Simulation summary

r2SCAN+rVV10 run on Cs adsorbed on free-standing single-layer 2H-MoS2 (remark: depends on the cell's size; not checked against measurements) finished: binding energy of the free neutral atom to the sheet (positive if bound) = 2.30 eV
rev-vdW-DF2 run on an adatom of Nb on free-standing monolayer 2H-WS2 (remark: the same atoms are lower as another defect; not checked against measurements) finished: binding energy of the free neutral atom to the sheet (positive if bound) = 2.44 eV
r2SCAN+rVV10 run on gold adatom on a single layer of BiOCl in vacuum, with no substrate (remark: depends on the cell's size; the same atoms are lower as another defect; not checked against measurements) finished: binding energy of the free neutral atom to the sheet (positive if bound) = 0.83 eV
HSE06 run on an adatom of Cl on free-standing monolayer ZrNCl (β) (remark: not checked against measurements) finished: binding energy of the free neutral atom to the sheet (positive if bound) = 0.08 eV
rev-vdW-DF2 run on H interstitial embedded within the layer of free-standing monolayer GaS (remark: not checked against measurements) finished: binding energy of the free neutral atom to the sheet (positive if bound) = 0.83 eV